Computed values

Task: estimate the DFT (r2SCAN) result for Sr<sub>5</sub>Ca<sub>2</sub>Sn<sub>3</sub>N<sub>2</sub> (strontium calcium tin nitride) (space group Cmmm, No. 65).
Answer: interband imaginary permittivity ε″ at 3 eV 14 and interband imaginary permittivity ε″ at 5 eV 5.1

Q: What does r2SCAN+rVV10 give for Ba<sub>2</sub>CaLaS<sub>4</sub> (barium calcium lanthanum sulfide) (space group P2/m, No. 10)?
A: The interband imaginary permittivity ε″ at 0.5 eV is 0.28, the interband imaginary permittivity ε″ at 0.75 eV is 1.8, the interband imaginary permittivity ε″ at 1 eV is 0.56, the interband imaginary permittivity ε″ at 1.25 eV is 0.35, the interband imaginary permittivity ε″ at 1.5 eV is 0.30 and the interband imaginary permittivity ε″ at 2 eV is 0.58.

Q: What does r2SCAN+U give for Sr<sub>3</sub>Mn<sub>2</sub>MoO<sub>9</sub> (strontium manganese molybdenum oxide) (space group P-3m1, No. 164)?
A: The interband imaginary permittivity ε″ at 0.5 eV is 17, the interband imaginary permittivity ε″ at 0.75 eV is 7.6, the interband imaginary permittivity ε″ at 1 eV is 3.7, the interband imaginary permittivity ε″ at 1.25 eV is 4.5, the interband imaginary permittivity ε″ at 1.5 eV is 3.7 and the interband imaginary permittivity ε″ at 2 eV is 4.2.

Task: estimate the DFT (r2SCAN) result for Ti<sub>3</sub>RhC<sub>2</sub> (titanium rhodium carbide) (space group P6<sub>3</sub>/mmc, No. 194).
Answer: interband imaginary permittivity ε″ at 0.5 eV 56, interband imaginary permittivity ε″ at 0.75 eV 48, interband imaginary permittivity ε″ at 1 eV 29, interband imaginary permittivity ε″ at 1.25 eV 22, interband imaginary permittivity ε″ at 1.5 eV 25 and interband imaginary permittivity ε″ at 2 eV 23

Q: What does DFT (r2SCAN) give for SrScIn<sub>4</sub>O<sub>8</sub> (strontium scandium indium oxide) (space group R3m, No. 160)?
A: The interband imaginary permittivity ε″ at 3 eV is 0.89 and the interband imaginary permittivity ε″ at 5 eV is 2.7.

Task: estimate the DFT (r2SCAN) result for Mg<sub>8</sub>Pt<sub>2</sub>Ag intermetallic (space group C2/m, No. 12).
Answer: interband imaginary permittivity ε″ at 0.5 eV 111, interband imaginary permittivity ε″ at 0.75 eV 59, interband imaginary permittivity ε″ at 1 eV 48, interband imaginary permittivity ε″ at 1.25 eV 33, interband imaginary permittivity ε″ at 1.5 eV 25 and interband imaginary permittivity ε″ at 2 eV 13

Task: estimate the DFT (r2SCAN) result for LaIr<sub>2</sub>PdAl<sub>4</sub> intermetallic (space group R-3m, No. 166).
Answer: interband imaginary permittivity ε″ at 3 eV 9.0 and interband imaginary permittivity ε″ at 5 eV 5.8

Task: estimate the DFT (r2SCAN) result for Mn<sub>2</sub>ZnGe (manganese zinc germanide) (space group P4/mmm, No. 123).
Answer: interband imaginary permittivity ε″ at 3 eV 17 and interband imaginary permittivity ε″ at 5 eV 9.6

Task: estimate the DFT (r2SCAN) result for Sc<sub>2</sub>NTe (space group R-3m, No. 166).
Answer: interband imaginary permittivity ε″ at 3 eV 9.5 and interband imaginary permittivity ε″ at 5 eV 8.6

Task: estimate the DFT (r2SCAN) result for Ag5Zn4Ga2 (space group C2/m).
Answer: interband imaginary permittivity ε″ at 0.5 eV 119, interband imaginary permittivity ε″ at 0.75 eV 72, interband imaginary permittivity ε″ at 1 eV 53, interband imaginary permittivity ε″ at 1.25 eV 39, interband imaginary permittivity ε″ at 1.5 eV 29 and interband imaginary permittivity ε″ at 2 eV 18

Q: What does r2SCAN+rVV10 give for C<sub>2</sub>H<sub>12</sub>FeN<sub>10</sub>O<sub>6</sub> (space group P-1, No. 2)?
A: The interband imaginary permittivity ε″ at 3 eV is 2.9 and the interband imaginary permittivity ε″ at 5 eV is 0.66.

Q: What does DFT (r2SCAN) give for Pt<sub>2</sub>B (platinum boride) (space group P2<sub>1</sub>/c, No. 14)?
A: The interband imaginary permittivity ε″ at 0.5 eV is 53, the interband imaginary permittivity ε″ at 0.75 eV is 37, the interband imaginary permittivity ε″ at 1 eV is 31, the interband imaginary permittivity ε″ at 1.25 eV is 30, the interband imaginary permittivity ε″ at 1.5 eV is 23 and the interband imaginary permittivity ε″ at 2 eV is 18.

Task: estimate the DFT (r2SCAN) result for Zr2Se2S (space group C2/c).
Answer: interband imaginary permittivity ε″ at 0.5 eV 21, interband imaginary permittivity ε″ at 0.75 eV 24, interband imaginary permittivity ε″ at 1 eV 24, interband imaginary permittivity ε″ at 1.25 eV 9.9, interband imaginary permittivity ε″ at 1.5 eV 5.1 and interband imaginary permittivity ε″ at 2 eV 6.1

Q: What does DFT (r2SCAN) give for La<sub>2</sub>MgFeC (lanthanum magnesium iron carbide) (space group P4/mmm, No. 123)?
A: The interband imaginary permittivity ε″ at 3 eV is 9.8 and the interband imaginary permittivity ε″ at 5 eV is 5.2.

Q: What does DFT (r2SCAN) give for BaSc2Pd9 (space group R-3m)?
A: The interband imaginary permittivity ε″ at 0.5 eV is 51, the interband imaginary permittivity ε″ at 0.75 eV is 40, the interband imaginary permittivity ε″ at 1 eV is 38, the interband imaginary permittivity ε″ at 1.25 eV is 36, the interband imaginary permittivity ε″ at 1.5 eV is 34 and the interband imaginary permittivity ε″ at 2 eV is 21.

Q: What does DFT (r2SCAN) give for TiNiIrPt intermetallic (space group Pmmm, No. 47)?
A: The interband imaginary permittivity ε″ at 3 eV is 32 and the interband imaginary permittivity ε″ at 5 eV is 6.7.

Task: estimate the DFT (r2SCAN) result for Y<sub>2</sub>AgGa<sub>2</sub> intermetallic (space group P4/mbm, No. 127).
Answer: interband imaginary permittivity ε″ at 0.5 eV 50, interband imaginary permittivity ε″ at 0.75 eV 35, interband imaginary permittivity ε″ at 1 eV 36, interband imaginary permittivity ε″ at 1.25 eV 26, interband imaginary permittivity ε″ at 1.5 eV 24 and interband imaginary permittivity ε″ at 2 eV 14

Q: What does r2SCAN+rVV10 give for Ga<sub>4</sub>Bi<sub>3</sub>As (gallium bismuth arsenide) (space group R3m, No. 160)?
A: The interband imaginary permittivity ε″ at 3 eV is 13 and the interband imaginary permittivity ε″ at 5 eV is 8.6.

Q: What does DFT (r2SCAN) give for YNiSi (yttrium nickel silicide) (space group I4<sub>1</sub>md, No. 109)?
A: The interband imaginary permittivity ε″ at 3 eV is 4.7 and the interband imaginary permittivity ε″ at 5 eV is 7.4.

Q: What does DFT (r2SCAN) give for Ca2In3Ga (space group P3m1)?
A: The interband imaginary permittivity ε″ at 0.5 eV is 9.0, the interband imaginary permittivity ε″ at 0.75 eV is 8.7, the interband imaginary permittivity ε″ at 1 eV is 9.2, the interband imaginary permittivity ε″ at 1.25 eV is 18, the interband imaginary permittivity ε″ at 1.5 eV is 24 and the interband imaginary permittivity ε″ at 2 eV is 59.

Task: estimate the r2SCAN+rVV10 result for La<sub>6</sub>SnP<sub>2</sub>Te<sub>3</sub> (space group C2/m, No. 12).
Answer: interband imaginary permittivity ε″ at 3 eV 7.5 and interband imaginary permittivity ε″ at 5 eV 8.5

Q: What does DFT (r2SCAN) give for Ca2Cu2Ga (space group Immm)?
A: The interband imaginary permittivity ε″ at 0.5 eV is 35, the interband imaginary permittivity ε″ at 0.75 eV is 67, the interband imaginary permittivity ε″ at 1 eV is 39, the interband imaginary permittivity ε″ at 1.25 eV is 24, the interband imaginary permittivity ε″ at 1.5 eV is 24 and the interband imaginary permittivity ε″ at 2 eV is 9.7.

Q: What does DFT (r2SCAN) give for SrCu<sub>2</sub> intermetallic (space group C2/m, No. 12)?
A: The interband imaginary permittivity ε″ at 3 eV is 7.0 and the interband imaginary permittivity ε″ at 5 eV is 3.3.

Task: estimate the DFT (r2SCAN) result for SrPt<sub>2</sub>CuAl intermetallic (space group I-4m2, No. 119).
Answer: interband imaginary permittivity ε″ at 0.5 eV 79, interband imaginary permittivity ε″ at 0.75 eV 32, interband imaginary permittivity ε″ at 1 eV 18, interband imaginary permittivity ε″ at 1.25 eV 15, interband imaginary permittivity ε″ at 1.5 eV 13 and interband imaginary permittivity ε″ at 2 eV 15